Computed values

r²SCAN predicts that SrRuGa (space group P4/nmm) has a quadrupole coupling size (Ru) of 96.8 MHz, a highest NQR line (Ru) of 29.1 MHz, a field gradient Vzz (Ga) of 8.96 ×10²¹ V/m², a field gradient's asymmetry (Ga) of 0.00, a quadrupole coupling size (Ga) of 37.1 MHz and a highest NQR line (Ga) of 18.5 MHz.
r²SCAN shifted to the HSE06 gap gives Sr2SnO4 (space group Cmce) a refractive index at 589 nm (along a) of 1.87, a refractive index at 589 nm (along b) of 1.90 and a refractive index at 589 nm (along c) of 1.89.